DFT results

Calculations on Sr on Hf's site next to Zr on Hf's site in HfO2 (Pca21) with HSE (remark: the host may rearrange around Sr_Hf–Zr_Hf(+2); the host may rearrange around Sr_Hf(+2)) yield a binding energy E$_b$ for Fermi level at the host's own trapped hole's level (isolated defects minus complex) of 0.02 eV.